Calculated properties

[DFT (PBEsol)] Au5Sn (space group R32), beryllium at the tin position (Be_Sn), substituted fraction x = 1/4: unit cell dimension a = 4.985 angstrom, lattice constant c = 14.35 angstrom, ΔV/V (per-atom volumes) = -1.774 %
[DFT (r2SCAN)] SrNbNO2(1 0 0) slab (space group I4cm), 5.5 Å thick layer: electron affinity (EA) = 1.80 eV